| Crystal | Symmetry | Method | Volume [Å³ per atom] |
|---|---|---|---|
| thortveitite-type Sc2Ge2O7 | - | MACE-MPA-0 (machine-learned potential) | 13 |
| Ni2AuIn | F-43m | LDA | 14 |
| Ca3Ag2Ga | P4/mmm | HISS | 26 |
| MgCoAu2B | P4/mmm | HSE06 | 15 |